{"formula": "Ni1 Zr3", "sg": "Cmcm", "xc": "revTPSS", "net moment [μB per atom]": 0.0}
{"formula": "As1 B3 O6", "sg": "P2_13", "xc": "r2SCAN+rVV10", "shear modulus [GPa]": 2, "Young's modulus [GPa]": 5}
{"formula": "Ag1 Hf1 Sc1 Se4", "sg": "P4_122", "case": "(110) surface, slab: large", "xc": "the study of adsorption in HSE06 (starting from r2SCAN's structures)", "adsorption energy of CO by HSE06 [eV]": -0.65}
{"formula": "Co3 Ir1 Ni2", "sg": "Amm2", "xc": "r2SCAN", "density [g/cm³]": 11.82, "energy above competing phases [meV/atom]": 15, "cohesive energy [eV/atom]": 5.11, "states at Fermi level [per eV per atom]": 0.67}
{"formula": "Al1 O3 Ru1", "sg": "R32", "case": "(0001) surface", "xc": "r2SCAN", "remark": "may be polar", "surface energy [J/m²]": 1.9}
{"formula": "PtCd", "sg": "P213", "xc": "r2SCAN", "calculated band gap [eV]": 0.0}
{"formula": "C4 K1", "sg": "Pmma", "xc": "r2SCAN+rVV10", "density [g/cm³]": 2.54, "cohesive energy [eV/atom]": 6.32, "states at Fermi level [per eV per atom]": 0.223}
{"formula": "Ir8 Na15 O30 Sc7", "sg": "C2/m", "xc": "the study of doping limits (r2SCAN, against HSE06's band edges)", "p-type doping limit above the valence-band top [eV]": -0.52, "n-type doping limit below the conduction-band bottom [eV]": 3.04}
{"formula": "Ba2 Ga1 Ge1 N1", "sg": "P2_1/m", "xc": "r2SCAN+rVV10", "bulk modulus [GPa]": 46}
{"formula": "Ac9 Ba1 H1 N8 O1", "sg": "P4/mmm", "xc": "r2SCAN+rVV10", "surface energy of the lowest termination of the easiest face [J/m²]": 0.52}
{"formula": "Si6C6H7", "sg": "Cm", "xc": "r2SCAN", "calculated band gap [eV]": 3.7}
{"formula": "Cd1 Mg2 S5 Zn2", "sg": "Pmm2", "xc": "HSE06", "calculated least direct gap [eV]": 3.16}
{"formula": "Ac1 La2 S4", "sg": "Cmcm", "case": "(130) surface", "xc": "PBEsol", "work function [eV]": 2.5}
{"formula": "Na2BiNbO6", "sg": "R3", "case": "(11-20) surface", "xc": "r2SCAN", "surface energy [J/m²]": 0.9}
{"formula": "half-Heusler HfPdSn", "case": "elements: metals", "xc": "r2SCAN", "remark": "another defect is cheaper", "energy of the cheapest swap of two unlike atoms [eV]": 4.57}
{"formula": "ZnHfTa2O8", "sg": "C2/c", "xc": "HSE06, of the electrons alone, at long wavelengths", "birefringence": 0.096, "refractive index": 2.084}
{"formula": "Al1 Mn2 Ni5", "sg": "P4/mmm", "xc": "r2SCAN", "shear modulus [GPa]": 84, "Young's modulus [GPa]": 217}
{"formula": "Cu3 Ni1 Te8", "sg": "P-3m1", "xc": "r2SCAN+rVV10", "energy of formation [eV per atom]": -0.1}
{"formula": "Ba2 F1 P1", "sg": "R-3m", "case": "(0001) surface", "xc": "r2SCAN+rVV10", "semilocal ionisation energy [eV]": 2.54, "semilocal electron affinity [eV]": 1.27}
{"formula": "Au9 K2 Mg1", "sg": "Pmm2", "xc": "r2SCAN", "energy of formation [eV per atom]": -0.3}
{"formula": "Mg2 O4 Pd1", "sg": "Imma", "case": "(110) surface", "xc": "r2SCAN+rVV10", "surface energy [J/m²]": 1.7}
{"formula": "Be1 Cu8 Lu7 Pt16", "sg": "Imm2", "xc": "r2SCAN", "net moment [μB per atom]": 0.0}
{"formula": "B2 Br1 Mg2 N4 Y1", "sg": "P-3m1", "xc": "r2SCAN", "energy of formation [eV per atom]": -1.4}
{"formula": "O7 Sr2 Ta2", "sg": "Cmcm", "xc": "the study of doping limits (r2SCAN, against HSE06's band edges)", "n-type doping limit below the conduction-band bottom [eV]": -0.16, "p-type doping limit above the valence-band top [eV]": 1.61}